cubic zirconium(III) nitride, partner: ZnO(10-10) by a learned potential, on a structure that it relaxed and DFT didn't → interfacial adhesion work W_adh with ZnO(10−10) (relaxed and evaluated with an ML potential, without DFT relaxation) 1.49 J m-2, wetting ratio W_ad/2γ with ZnO(10−10) (ML potential at its own optimized geometry, not DFT-optimized) 0.39, interfacial energy with ZnO(10−10) from a machine-learning potential (structure relaxed with the potential, not DFT) 1.66 J m-2